Computed values

molybdenum at the Σ27 (115)[1-10] symmetric tilt boundary in face-centered cubic copper, Cu substitutional site, 0.3 Å off the boundary plane, 1 solute/1.00 nm² by r2SCAN (remark: this method missed its lab check) → segregation energy from a substitutional site in bulk Cu (negative if bound) -0.01 eV